First-principles data

* orthorhombic Bi1 In1 Mo1 O6 [Pca2₁, no. 29]: HSE calculated least direct gap 3.17 eV, calculated band gap with spin-orbit coupling 3.07 eV